With DFT-PBEsol, we obtain for monoclinic Sr3Al2As4 (C2/c, no. 15) a volume of 26.4 A^3/atom.
Calculations on NaLiInGaS4 (C2) with optB88-vdW yield a volume of 24.1 A^3/atom.